Simulation summary

According to TPSS, ordered Ga0.4Al0.6N in R3m has an average electron effective mass of 0.24 mₑ.
At the vdW-DF-cx level, Na2Li2CaP2 in R-3m shows an average electron effective mass of 0.45 mₑ.
At the DFT-r2SCAN level, AlGa3P2Bi2 in C2 shows an average electron effective mass of 0.04 mₑ.
At the EV93 level, CdIn2SiO6 in R-3 shows an average electron effective mass of 0.23 mₑ.
At the DFT-HSE06 level, CsAlH4 in F-43m shows an average electron effective mass of 0.79 mₑ.
At the DFT-r2SCAN level, ordered Cs0.5Rb1.5Te in P-4m2 shows an average electron effective mass of 0.32 mₑ.
According to DFT (LDA), AsSeCl in C2/m has an average electron effective mass of 0.29 mₑ.
According to DFT-r2SCAN, MgAgBr3 in R-3 has an average electron effective mass of 0.33 mₑ.
According to DFT-r2SCAN, Cu3TaSeS2Te in Cm (remark: doubtful) has an average electron effective mass of 1.06 mₑ.
At the DFT-r2SCAN level, Tl2GeCl5Br in I4mm shows an average electron effective mass of 0.46 mₑ.
According to r2SCAN+D3(BJ), BaSrScSbO6 in F-43m has an average electron effective mass of 0.57 mₑ.
At the DFT-PBEsol level, Li2LaAlO4 in I-42m (remark: doubtful: two programs disagree under PBEsol) shows an average electron effective mass of 0.86 mₑ.
According to BEEF-vdW, BaIn2Te2Se2 in C2 has an average electron effective mass of 0.33 mₑ.
At the DFT-PBEsol level, Pb3Hg2Se5 in R3m shows an average electron effective mass of 0.13 mₑ.
According to DFT-PBEsol, Na2LiZr3Rh3Sn3 in Imm2 (remark: doubtful) has an average electron effective mass of 1.85 mₑ.
At the WC level, Sr4MgS5 in I4/mmm shows an average electron effective mass of 0.40 mₑ.
According to r2SCAN+rVV10, NiCN2 in R-3m has an average electron effective mass of 0.98 mₑ.
According to DFT-PBEsol, Sr2ZnS2F2 in P-4m2 has an average electron effective mass of 0.33 mₑ.
According to DFT-r2SCAN, MgBe2Se3 in Cc has an average electron effective mass of 0.38 mₑ.
According to DFT-r2SCAN, FrCuS in Cmcm has an average electron effective mass of 0.37 mₑ.
At the DFT-HSE06 level, MnHfF6 in R-3 shows an average electron effective mass of 0.61 mₑ.
According to WC, Lu3InS6 in R3 has an average electron effective mass of 0.72 mₑ.
According to AM05, Zn3Zr2TiN6 in C2/m has an average electron effective mass of 0.81 mₑ.
At the TASK level, K2Na2SiO4 in C2/m shows an average electron effective mass of 0.66 mₑ.
According to rSCAN, BeHgCdSe3 in Imm2 has an average electron effective mass of 0.10 mₑ.
According to r2SCAN+rVV10, MgGa2SnO6 in P-3m1 has an average electron effective mass of 0.31 mₑ.
At the r2SCAN+SOC level, FrBaF3 in R3c shows an average electron effective mass of 0.43 mₑ.
At the DFT-r2SCAN level, NaLaScNbO6 in R3 shows an average electron effective mass of 2.33 mₑ.
At the DFT (LDA) level, Be3CdZn2Te6 in P3m1 shows an average electron effective mass of 0.13 mₑ.
According to DFT-PBEsol, Ca3Cd2Se4Te in Cm has an average electron effective mass of 0.49 mₑ.
According to r2SCAN+D4, Ba2ZnF6 in P-3m1 has an average electron effective mass of 0.50 mₑ.
According to DFT-r2SCAN, ordered AgHgScTe0.5S2.5 in P1 has an average electron effective mass of 0.34 mₑ.